According to HSE06+D3, TlSiS3 (P-31m, #162) has a volume of 23 Å³ per atom.
At the DFT-LDA level, V2CGe MAX phase (at 9 GPa) shows a density of states within about 0.2 eV of the Fermi level of 0.605 states/eV per atom.
At the r²SCAN+rVV10 level, AlIn5P6 (P3m1, #156) shows a hole mass (harmonic mean over directions) of 0.254 m_e.
At the MN15-L level, ordered PtCd0.5Zn0.5 (P4/mmm, #123) shows a density of states within about 0.2 eV of the Fermi level of 0.201 states/eV per atom and a mean Fermi velocity of 12.35 10⁵ m/s.
According to GW (G0W0 from r²SCAN), Hg2Mg4SeTe5 (P3m1) (+1.6% uniaxial strain along [11-20], other dimensions held) has a calculated smallest direct gap of 0.742 eV.
At the HISS level, RhBaAsO6 (P312, #149) shows a net magnetic moment of 0.2 μB per atom.
According to r2SCAN meta-GGA, NiRuNb2 (P4/mmm, #123) has a density of states within about 0.2 eV of the Fermi level of 0.857 states/eV per atom and a mean Fermi velocity of 5.103 10⁵ m/s.
At the rev-vdW-DF2 level, ordered Ge0.75Sn0.25C (P-6m2, #187) shows a formation energy of 1.1 eV per atom.
At the r2SCAN meta-GGA level, LiIrBi2O6 (R3) (-2.4% biaxial strain in the (11-20) plane) shows a lowest optical phonon at the zone centre (negative if imaginary) of 90.80 cm⁻¹.
According to DFT (PBEsol), CuAg2SbS4 (I-4, #82) has an elastic constant C44 of 23.45 GPa, a Poisson's ratio (Hill average) of 0.382, a longitudinal speed of sound in a polycrystal of 4.244 km/s, a transverse speed of sound in a polycrystal of 1.854 km/s and an elastic Debye temperature of 223.5 K.
According to PET-MAD-S 1.6 (machine-learned potential), Tl2CdZnF6 (Fm-3m) has a volume of 15 Å³ per atom.
At the Stillinger-Weber (force field) level, ordered CdSe0.75S0.25 (P-43m, #215) shows an energy of mixing from CdS and CdSe in the F-43m structure of 3.546 meV/atom.
According to DFT (PBEsol), Al5Rh3Ir2 (P4/mmm, #123) has a density of states within about 0.2 eV of the Fermi level of 0.259 states/eV per atom, a shear modulus (Hill average) of 113.2 GPa, a Young's modulus (Hill average) of 291.1 GPa, an elastic constant C11 of 350.8 GPa, an elastic constant C12 of 166.2 GPa and an elastic constant C13 of 162.1 GPa.
At the HSE06 hybrid DFT level, FeLaSr2O6 (Fm-3m, #225) (remark: not the ground state; doubtful: two programs disagree under PBEsol) shows a calculated band gap of 2.3 eV.
At the PET-OMAD-S (machine-learned potential) level, Cu4Au (I4/m, #87) (remark: without LO-TO splitting) shows a highest zone-center phonon frequency of 210 cm⁻¹.
According to DFT (PBEsol), LuSbS (I4/mmm, #139) (on the lattice of LuSbSe) has a density of states within about 0.2 eV of the Fermi level of 0.079 states/eV per atom.
At the r²SCAN+D3(BJ)-ATM level, HfBaAs2O8 (C2/m, #12) (at 16 GPa) shows a calculated band gap of 4.5 eV.
According to r2SCAN meta-GGA, W2Pb3N6 (I4/mmm, #139) (on the lattice of Ca3W2N6) (remark: without LO-TO splitting) has a highest zone-center phonon frequency of 904 cm⁻¹.
According to MACE-MPA-0 (machine-learned potential), YInTe2 (R3m, #160) has an elastic constant C44 of 16.07 GPa, a Poisson's ratio (Hill average) of 0.232, a longitudinal speed of sound in a polycrystal of 3.007 km/s, a transverse speed of sound in a polycrystal of 1.776 km/s and an elastic Debye temperature of 179.2 K.
At the TM level, Ta4CoP (I422) shows a density of states within about 0.2 eV of the Fermi level of 0.494 states/eV per atom.
At the DFT-LDA level, rock-salt HfN (Fm-3m) shows a density of states within about 0.2 eV of the Fermi level of 0.291 states/eV per atom and a mean Fermi velocity of 11.28 10⁵ m/s.
At the MS-B86bl level, Ge3Sn3S2Se4 (P-3m1, #164) shows a calculated band gap of 0.0 eV.
At the vdW-DF3-opt1 level, GaIrSrBa (R3m, #160) shows a calculated band gap of 0.0 eV.
According to SevenNet-0 (machine-learned potential), CuCa (Cmcm, #63) (on the lattice of SrCu) (remark: without LO-TO splitting) has a highest zone-center phonon frequency of 175 cm⁻¹.